DFT results

S-adsorbed Au(100) (θ = 3.0 S/nm², initially adsorbate-free surface), 1.34 nm² supercell; r2SCAN+rVV10 (remark: from a provisional projection); mean ICOHP of the intact Au–Au back bonds before modification, for surface Au bonded to 1 S of the added atoms -0.71 eV; final-state average ICOHP of the unbroken back bonds to Au of surface Au atoms having 1 added S neighbors -0.65 eV